First-principles data

With r2SCAN, we obtain for a Zn atom (neighbours O at 1.90, 2.00, 2.02 and 2.11 Å; H at 1.78 Å; nearest metal Ga at 2.83 Å; 1.78 Å from the defect) at interstitial H (charge 0; as H on metal; nearest metals Zn at 1.8 Å, Zn at 1.8 Å, Zn at 2.5 Å, Zn at 2.6 Å and Ga at 2.8 Å) in amorphous InGaZnO4 of low density (5.53 g/cm³) (remark: a learned potential made the glass; the structure isn't a minimum in HSE06; this form is never the stable one in HSE06) a s-orbital spin population in the atom's PAW sphere of -0.012 electrons, a p-orbital spin population in the atom's PAW sphere of -0.005 electrons and a d-orbital spin population in the atom's PAW sphere of 0.082 electrons.